[DFT (PBEsol)] titanium diantimonide(101) in No. 140, 8.7 Å slab: electronic density of states near the Fermi level (within about 0.2 eV) = 0.680 states/eV per atom
[PBE+D3] CuAl in No. 166, Ga-on-Al substitution, 1/16 substitution: electronic density of states near the Fermi level (within about 0.4 eV) = 0.314 states/eV per atom
[DFT (PBEsol)] Zn3MgCd2O6 in No. 1: electron effective mass m* = 0.12 m0
[HSE06@PBE] Zn2SSe in No. 115: theoretical maximum gap around the Fermi energy = 2.752 eV, theoretical E_LUMO − E_HOMO = 2.752 eV
[DFT (PBE)] In2AlAs3 in I-4m2, (100) surface, 8.5 Å film: conduction band minimum below the vacuum level = 4.00 eV
[DFT (LDA)] PbGe(110) in No. 216, 13.7 Å slab (remark: doubtful): electronic density of states near the Fermi level (within about 0.2 eV) = 0.259 states/eV per atom
[DFT (PBEsol)] CoFeSi4(11-20) in No. 166, 3.8 Å slab (remark: doubtful): electronic density of states near the Fermi level (within about 0.2 eV) = 0.782 states/eV per atom
[DFT (PBEsol)] Si2CGe in No. 156, As-on-Ge substitution (site 2 of 3), 1/9 substitution: a = 3.419 Å, unit cell dimension c = 17.80 Å, ⟨dNN⟩ (dopant site, 4-fold coordination) = 2.326 Å, change in average atomic volume = 0.836 %
[optB88-vdW] Sc2Ge2S5 in P-3m1, sheet, 1 layer: conduction band minimum below the vacuum level = 5.10 eV
[SevenNet-l3i5 (machine-learned potential)] FeSr2H6(111) in No. 225, 4.3 Å slab: surface formation energy = 0.25 J m⁻²
[MACE-MPA-0 (machine-learned potential)] Ni3PdSi4 in No. 6: enthalpy of formation = -0.50 eV/atom
[WC] Ge2N2O in No. 36: theoretical VBM–CBM gap = 2.53 eV